First-principles data

crystal & symmetry & case & theory & remark & result \\
\hline
MoPt$_{4}$ & No. 139 & - & HSE & - & density of states within about 0.2 eV of the Fermi energy 0.685 states/eV per atom \\
C$_{22}$H$_{4}$F$_{8}$O$_{2}$ & No. 2 & - & HISS & - & calculated minimum direct band gap 3.041 eV \\
ordered Mg$_{0.5}$Hg$_{0.25}$Zn$_{0.25}$S & No. 121 & +0.75% shear strain between [100] and [001] & HSE & - & m$_{e}$* 0.22 m_0 \\
HfZr$_{2}$Ru$_{4}$Ge$_{2}$Si$_{2}$ & No. 71 & on the lattice of HfZr2Ni4Ge2Si2 & HSE & - & calculated bandgap 0.00 eV \\
BeCu$_{2}$PbSe$_{4}$ & No. 5 & - & PBEsol+D3(BJ) & - & density of states within about 0.4 eV of the Fermi energy 0.404 states/eV per atom \\
Sr$_{5}$Bi$_{2}$OTe & No. 123 & at 1.5 GPa & r²SCAN & - & volumetric change -3.497 % \\
YCo$_{2}$NiGa$_{4}$ & No. 166 & - & SevenNet-l3i5 (machine-learned potential) & - & ΔE$_{f}$ -0.42 eV atom⁻¹ \\
TiRuFe$_{2}$ & No. 123 & on the lattice of VRuFe2 & GGA-PBEsol & - & μ$_{orb}$ of the most magnetic element 0.045 μ_B \\
C12H24N2S2 & P-1 & at 3 GPa & evGW0@r2SCAN & - & calculated bandgap 4.42 eV \\
potassium hexafluoroantimonate(V) & No. 148 & - & N12 & - & bulk elastic modulus 11 GPa \\
Hf$_{3}$Rh$_{2}$PtAl$_{3}$ & No. 189 & - & SevenNet-0 (machine-learned potential) & doubtful: it relaxed to a cell whose proportions differ from the given one's by over 8% & G$_{H}$ 30.38 GPa; Hill-averaged Young's modulus 85.67 GPa; C$_{11}$ 210.0 GPa; C$_{12}$ 159.2 GPa; C$_{13}$ 141.8 GPa; C$_{33}$ 160.7 GPa \\
Ba$_{3}$S & No. 67 & - & r²SCAN & - & density 4.064 g/cc; mean nearest-neighbor separation 3.401 Å; lattice parameter a 7.798 Å; b lattice parameter 22.95 Å; cell parameter along the c axis 4.054 Å; ⟨d$_{NN}$⟩ (S site, 4-fold coordination) 3.183 Å \\
ZnCN2 & P63/mmc & - & GGA-PBEsol & - & bulk elastic modulus 124 GPa \\
W$_{4}$Ta$_{3}$Mo$_{9}$ & No. 221 & +0.8% biaxial strain in the (110) plane & GGA-PBEsol & - & volume 15.9 Å³ per atom \\
V5RhZn2 & P-4m2 & - & MACE-MPA-0 (machine-learned potential) & - & lowest optical phonon frequency at Γ (imaginary shown as negative) 80.32 cm^-1 \\
fluorine & No. 64 & at 6 GPa & B3LYP & - & calculated bandgap 6.26 eV \\
PdAuAg2Ga6 & P2 & - & r²SCAN & - & density 8.744 g/cc; mean nearest-neighbor separation 2.589 Å; lattice parameter a 5.239 Å; b lattice parameter 5.570 Å; cell parameter along the c axis 6.118 Å; angle between the a and c axes of the conventional cell 94.31 degrees \\
selenium & No. 58 & - & r2SCAN+D3(BJ) & - & m$_{e}$* 0.43 m_0 \\
defect chalcopyrite manganese gallium selenide & - & - & WC & - & total magnetic moment per atom 0.71 μB/atom \\
ordered Ga$_{0.6}$Al$_{0.4}$P$_{0.8}$Sb$_{0.2}$ & No. 160 & -2.25% biaxial strain in the (11-20) plane, other dimensions held & SevenNet-0 (machine-learned potential) & - & E$_{strain}$ 11.70 meV per atom; average in-plane normal stress (+ tensile, − compressive) -3.940 GPa \\
Mn$_{2}$FePtPd$_{2}$ & No. 99 & - & GGA-PBEsol & not the ground state & total magnetic moment per atom 1.96 μB/atom \\
MgCu2SiSSe3 & Cm & +0.8% biaxial strain in the (001) plane & r²SCAN & - & volume 21.1 Å³ per atom \\
ordered TiNiGe$_{0.25}$Si$_{0.75}$ & No. 6 & -1% uniaxial strain along [100] & PET-OMat-S (machine-learned potential) & - & volume 13.3 Å³ per atom \\
CaY3Ga8 & R3m & - & PET-OMAD-S (machine-learned potential) & - & C$_{44}$ 50.01 GPa; Poisson's ratio (Voigt–Reuss–Hill average) 0.213; isotropic aggregate V$_{P}$ 4.604 km/s; v$_{t}$ (polycrystal) 2.781 km/s; elastic-constant Debye temperature T$_{D}$ 341.8 K \\